First-principles data

crystal, space group, case, method, remark, result, experimental value
Au8AgIn2, Immm, "(001) surface, 17.7 Å film", DFT (r2SCAN), -, surface energy 0.89 J/m2, -
cubic La2O3, Ia-3, -, HISS, -, theoretical widest gap near the Fermi level 5.562 eV; theoretical gap between filled and empty levels 5.562 eV, "La2O3 (C-form, Ia-3): optical gap = 5.6 eV (film, onset of strong absorption, UV absorption edge)"
Pb8SeSTe6, P-1, -, DFT (LDA), doubtful: the result may have an error that comes from the set-up or the analysis, hole mass (harmonic mean over directions) 0.078 m_e, -
LaTa2Ir2, "I4/mmm, no. 139", -, hybrid DFT (HSE06), -, bulk modulus 164 GPa, -
CaFe2Si2, "I4/mmm, no. 139", "(101) face, slab thickness = 10.8 Å", DFT (LDA), -, work function 4.49 eV, -
Mg3CdO4, Cmmm, "Ga substituting for Cd, 1 in 4", r²SCAN+SOC, -, substitution energy 0.65 eV, -
Ti5O, "C2/c, no. 15", -, MACE-MPA-0 (machine-learned potential), -, shear modulus (Hill average) 42.97 GPa; Young's modulus (Hill average) 116.1 GPa; Poisson's ratio (Hill average) 0.351; longitudinal speed of sound in a polycrystal 6.262 km/s; transverse speed of sound in a polycrystal 3.003 km/s; elastic Debye temperature 409.2 K, -
Sn3Se4, "C2/m, no. 12", "(001) face, slab thickness = 6.2 Å", MACE-MPA-0 (machine-learned potential), -, surface energy 0.34 J/m2, -